CrP$_{4}$ [C2/c] / PBE0 / Cr spin moment 1.79 Bohr magnetons
Cr$_{5}$B$_{3}$ [I4/mcm] / BEEF-vdW / Cr spin moment 0.00 Bohr magnetons
Ba$_{3}$Cr$_{2}$O$_{8}$ [R-3m] / RPBE / Cr spin moment 0.74 Bohr magnetons
pseudo-hollandite TlCr$_{5}$Se$_{8}$ / rev-vdW-DF2 / Cr spin moment 2.67 Bohr magnetons